First-principles data

Calculations on La_i× in tetragonal LaAu6Si2 (space group P4/mmm) (36-atom simulation cell) with DFT-PBEsol yield a density of states within about 0.4 eV of the Fermi level of 0.343 states/eV per atom.

With DFT-PBEsol, we obtain for a (100) slab of orthorhombic YbMgGe (space group Pnma) (film thickness 10.8 Å) a surface energy of 1.05 J/m².